r2SCAN+rVV10 run on I3Ru (P-31m, trigonal), Co substituting for Ru, on 1 of 6 sublattice sites finished: a = 6.786 Å, c-axis lattice parameter = 6.551 Å, average nearest-neighbor distance at the 6-coordinate dopant site = 2.604 Å, relative change in mean atomic volume = 0.691 %
DFT-r2SCAN run on Si3Y5 (P63/mcm, hexagonal), Au substituting for Si, on 1 of 12 sublattice sites finished: a = 8.462 Å, c-axis lattice parameter = 6.420 Å, average nearest-neighbor distance at the 11-coordinate dopant site = 3.229 Å, relative change in mean atomic volume = 0.653 %
DFT-PBEsol run on MnCoSb (Fm-3m), Ge substituting for Sb (site 1 of 2), 1 in 8 finished: a = 11.31 Å, average nearest-neighbor distance at the 10-coordinate dopant site = 2.661 Å, relative change in mean atomic volume = -1.819 %
DFT-PBEsol run on O3W (P4/nmm, tetragonal) finished: a = 5.315 Å, c-axis lattice parameter = 3.932 Å; vs lab value: a = 5.25, c = 3.915 Å (α (tetragonal), phase stable 720 to 900 C)